Calculated properties

Q: What does r2SCAN+rVV10 shifted to the HSE06 gap give for Tl3Re2OCl10 [I4/mmm]?
A: The long-wavelength limit of the optical refractive index n_∞ is 2.26, the high-frequency dielectric constant ε_∞ is 5.13, the refractive index at 589 nm is 2.47, the birefringence in the long-wavelength limit is 0.351, the Δn at 589 nm is 0.690 and the direct-transition absorption onset at α = 1 × 10⁴ cm⁻¹ is 1.58 eV.

Task: estimate the r2SCAN shifted to the HSE06 gap result for HgCd3F8 [Pm-3m].
Answer: long-wavelength limit of the optical refractive index n_∞ 1.64, high-frequency dielectric constant ε_∞ 2.67, refractive index at 589 nm 1.65, constringence 51, direct-transition absorption onset at α = 1 × 10⁴ cm⁻¹ 5.17 eV and computed blueshift of the absorption onset from the bandgap 0.98 eV

Q: What does r2SCAN shifted to the HSE06 gap give for GeSi15 [P1]?
A: The long-wavelength limit of the optical refractive index n_∞ is 3.35, the high-frequency dielectric constant ε_∞ is 11.2, the refractive index at 589 nm is 3.77, the birefringence in the long-wavelength limit is 0.001, the Δn at 589 nm is 0.003 and the direct-transition absorption onset at α = 1 × 10⁴ cm⁻¹ is 2.97 eV.

Q: What does r2SCAN+rVV10 shifted to the HSE06 gap give for C10H14CdN4O4 [P-1]?
A: The long-wavelength limit of the optical refractive index n_∞ is 1.67, the high-frequency dielectric constant ε_∞ is 2.78, the refractive index at 589 nm is 1.69, the birefringence in the long-wavelength limit is 0.240, the Δn at 589 nm is 0.257 and the constringence is 42.

Q: What does r2SCAN+rVV10 shifted to the HSE06 gap give for Na3La2HoSe6 [C2/m]?
A: The long-wavelength limit of the optical refractive index n_∞ is 2.36, the high-frequency dielectric constant ε_∞ is 5.55, the refractive index at 589 nm is 2.52, the birefringence in the long-wavelength limit is 0.129, the Δn at 589 nm is 0.167 and the constringence is 11.

Experiment gives SiO2 (amorphous) a refractive index of 1.46 (glass). Experiment gives SiO2 (phase not stated) an electronic permittivity of 2.3 (from n squared). Experiment gives SiO2 (quartz, P3121) a size of the birefringence of 0.009 (amethyst quartz).
Task: estimate the r2SCAN shifted to the HSE06 gap result for SiO2 [P2/c].
Answer: long-wavelength limit of the optical refractive index n_∞ 1.37, high-frequency dielectric constant ε_∞ 1.88, refractive index at 589 nm 1.38, birefringence in the long-wavelength limit 0.002, Δn at 589 nm 0.002 and constringence 86

Q: What does r2SCAN+rVV10 shifted to the HSE06 gap give for Cs2PaPu2Se6 [C2/m]?
A: The long-wavelength limit of the optical refractive index n_∞ is 2.15, the high-frequency dielectric constant ε_∞ is 4.62, the refractive index at 589 nm is 2.35, the birefringence in the long-wavelength limit is 0.228, the Δn at 589 nm is 0.546 and the direct-transition absorption onset at α = 1 × 10⁴ cm⁻¹ is 2.22 eV.

Q: What does r2SCAN+U shifted to the HSE06 gap give for Mn3O2F4 [C2/m]?
A: The long-wavelength limit of the optical refractive index n_∞ is 1.97, the high-frequency dielectric constant ε_∞ is 3.90, the refractive index at 589 nm is 2.25, the birefringence in the long-wavelength limit is 0.590, the Δn at 589 nm is 0.962 and the direct-transition absorption onset at α = 1 × 10⁴ cm⁻¹ is 2.21 eV.